Calculated properties

DFT (PBEsol) gives cubic Ga4 N1 P3 (P-43m) a density of 4.548 g/cm3, an average nearest-neighbour interatomic distance of 2.154 angstrom, an a of 5.203 angstrom, an avg. distance from P to its 4 NNs of 2.329 angstrom and an avg. distance from N to its 4 NNs of 2.049 angstrom.